Computed values

Task: estimate the PW91 result for SnHgSeTe (R3m).
Answer: density of states within about 0.2 eV of the Fermi energy 0.431 states/eV per atom and mean Fermi velocity ⟨v_F⟩ 6.800 10⁵ m/s

Q: What does PW91 give for AsN₄Sc₂Ta (P6̄m2)?
A: The density of states within about 0.2 eV of the Fermi energy is 0.076 states/eV per atom.

Task: estimate the DFT (PBEsol) result for CoNi₆Pd (R3̄m).
Answer: density of states within about 0.2 eV of the Fermi energy 1.552 states/eV per atom, electron spin polarization in an energy window around E_F -68.59 % and largest single-site spin moment (m_max) 1.915 μ_B

Q: What does r2SCAN meta-GGA give for Ag3In3GaSb (Pm)?
A: The density of states within about 0.2 eV of the Fermi energy is 0.326 states/eV per atom.

Task: estimate the DFT (PBEsol) result for NbCrSe2 (P-6m2) (+2% biaxial strain in the (10-10) plane) (remark: not the ground state; doubtful).
Answer: density of states within about 0.2 eV of the Fermi energy 0.426 states/eV per atom, mean Fermi velocity ⟨v_F⟩ 3.208 10⁵ m/s, largest single-site spin moment (m_max) 3.498 μ_B and energy relative to the unstrained structure 11.06 meV/atom

Q: What does GFN1-xTB (tight binding) give for Si5C3Ge2 (R3m) (remark: doubtful: it relaxed to a cell whose proportions differ from the given one's by over 8%)?
A: The density of states within about 0.2 eV of the Fermi energy is 0.116 states/eV per atom.

Task: estimate the WC result for Ca2LaCP (P4mm) (+0.75% biaxial strain in the (001) plane).
Answer: density of states within about 0.2 eV of the Fermi energy 0.101 states/eV per atom

Q: What does revPBE give for C₂TaZr (R3̄m)?
A: The density of states within about 0.2 eV of the Fermi energy is 0.289 states/eV per atom and the mean Fermi velocity ⟨v_F⟩ is 7.183 10⁵ m/s.

Q: What does DFT (PBE) give for GeNi₂Pd₂Si₃ (Pm) (+1.5% [001] uniaxial strain, lateral dimensions fixed)?
A: The density of states within about 0.2 eV of the Fermi energy is 0.349 states/eV per atom, the energy relative to the unstrained structure is 2.050 meV/atom and the σ (uniaxial, tension positive) is 3.035 GPa.

Task: estimate the DFT (PBEsol) result for AsCuLi₂ (Fm3̄m).
Answer: density of states within about 0.2 eV of the Fermi energy 0.301 states/eV per atom and mean Fermi velocity ⟨v_F⟩ 5.807 10⁵ m/s

Q: What does BLYP give for INPb₂ (R3̄m)?
A: The density of states within about 0.2 eV of the Fermi energy is 0.113 states/eV per atom.

Q: What does DFT (PBE) give for MgSnBi2 (R3m)?
A: The density of states within about 0.2 eV of the Fermi energy is 0.369 states/eV per atom and the mean Fermi velocity ⟨v_F⟩ is 6.688 10⁵ m/s.

Task: estimate the DFT (PBEsol) result for Co₂Ga₂Hf (I4/mmm) (-1% strain applied along the [001] axis).
Answer: density of states within about 0.2 eV of the Fermi energy 0.500 states/eV per atom, energy relative to the unstrained structure 0.651 meV/atom and σ (uniaxial, tension positive) -1.419 GPa

Task: estimate the DFT (PBEsol) result for Cl₄FeNi (Cmmm).
Answer: density of states within about 0.2 eV of the Fermi energy 0.792 states/eV per atom, electron spin polarization in an energy window around E_F -51.05 % and largest single-site spin moment (m_max) 3.333 μ_B

Q: What does DFT (PBEsol) give for LuCo2GeSi (I4mm)?
A: The density of states within about 0.2 eV of the Fermi energy is 0.576 states/eV per atom.

Task: estimate the r2SCAN meta-GGA result for GdOs₃Pb₂ (P6/mmm) (3 GPa).
Answer: density of states within about 0.2 eV of the Fermi energy 0.891 states/eV per atom, electron spin polarization in an energy window around E_F -21.53 % and largest single-site spin moment (m_max) 6.762 μ_B

Task: estimate the r2SCAN meta-GGA result for C₃TaTiW (P3m1) ((0001) plane strained biaxially by -0.5%).
Answer: density of states within about 0.2 eV of the Fermi energy 0.327 states/eV per atom

Task: estimate the r2SCAN meta-GGA result for CSi₅ (I4̄m2) (shear strain of +2.25% between the [100] and [001] directions).
Answer: density of states within about 0.2 eV of the Fermi energy 0.039 states/eV per atom

Task: estimate the r2SCAN meta-GGA result for full-Heusler Co₂GeMn.
Answer: density of states within about 0.2 eV of the Fermi energy 0.315 states/eV per atom, mean Fermi velocity ⟨v_F⟩ 5.488 10⁵ m/s, electron spin polarization in an energy window around E_F 78.73 %, VRH shear modulus G 106.8 GPa, VRH-averaged elastic modulus E 274.2 GPa and elastic modulus C11 306.7 GPa

Q: What does DFT (PBEsol) give for AsNbP₃W (Cm) (16 GPa)?
A: The density of states within about 0.2 eV of the Fermi energy is 0.349 states/eV per atom.

Q: What does SCAN give for AuTe2I (Pmma) (+1.5% biaxial strain in the (010) plane) (remark: doubtful)?
A: The density of states within about 0.2 eV of the Fermi energy is 0.089 states/eV per atom.

Task: estimate the DFT (PBEsol) result for As₂Ni₂Sr (I4/mmm) ((001) plane strained biaxially by +3%).
Answer: density of states within about 0.2 eV of the Fermi energy 0.549 states/eV per atom

In experiments on ZnSe (F-43m), the shear modulus is 29.1 GPa. In experiments on ZnSe (zincblende, F-43m), the Young's modulus is 67 GPa.
Q: What does DFT (PBE) give for zinc(II) selenide (Fm3̄m)?
A: The density of states within about 0.2 eV of the Fermi energy is 0.278 states/eV per atom, the mean Fermi velocity ⟨v_F⟩ is 4.844 10⁵ m/s, the VRH shear modulus G is 34.61 GPa, the VRH-averaged elastic modulus E is 89.38 GPa, the elastic modulus C11 is 117.8 GPa and the elastic modulus C12 is 48.17 GPa.

Task: estimate the DFT-LDA result for AlPbRh₄Zr₂ (R3̄m).
Answer: density of states within about 0.2 eV of the Fermi energy 0.617 states/eV per atom